Task: estimate the DFT-r2SCAN result for orthorhombic Ca6HfSe5S3 (Fmm2).
Answer: mean electron mass 0.57 electron masses

Task: estimate the rVV10 result for a sheet of monoclinic AsSeCl (C2/m) (number of layers: 3).
Answer: mean electron mass 0.25 electron masses

Q: What does r2SCAN+rVV10 give for the orthorhombic Fe2CoNi3 (100) surface (Cmmm) (6.9 Å slab)?
A: The work function is 4.70 eV.

Q: What does WC give for the orthorhombic LiCaSb (001) surface (Pnma) (8.2 Å slab)?
A: The ionization potential is 2.55 eV.

Q: What does DFT-r2SCAN give for MgAuBiTe3 (P21/m)?
A: The density of states within about 0.4 eV of the Fermi level is 0.238 states/eV per atom, the shear modulus (Hill average) is 12.83 GPa, the Young's modulus (Hill average) is 33.67 GPa, the Poisson's ratio (Hill average) is 0.312, the longitudinal speed of sound in a polycrystal is 2.511 km/s and the transverse speed of sound in a polycrystal is 1.312 km/s.

Task: estimate the DFT-r2SCAN result for the (110) surface of Pt5Au4 (I4/mmm) (12.0 Å film).
Answer: mean distance to the nearest neighbour 2.771 Å, distance between the film's outermost nuclei 10.20 Å and shortest distance between two atoms 2.707 Å

Q: What does HISS give for the monoclinic MgZn3SeTe3 (010) surface (Cm) (4.3 Å slab)?
A: The calculated smallest direct gap is 3.893 eV.

Q: What does PET-OMat-S (machine-learned potential) give for Au3InBiSb (Amm2)?
A: The volume is 24.7 Å³ per atom.

Task: estimate the r2SCAN+D3(BJ)-ATM result for a sheet of ScPoBr (Pmmn) (2 layers).
Answer: ionization potential 4.90 eV

Q: What does DFT-r2SCAN give for orthorhombic Hf2TiMoN2 (Amm2)?
A: The calculated band gap is 0.00 eV.

Q: What does PET-OMAD-S (machine-learned potential) give for a neutral lithium interstitial defect in trigonal InGa5P3As3 (P3m1) (36-atom supercell, referenced to the pure elements)?
A: The defect formation energy is -0.35 eV.

Task: estimate the DFT-PBEsol result for orthorhombic RuRh5Al6 (Immm).
Answer: density of states within about 0.4 eV of the Fermi level 0.175 states/eV per atom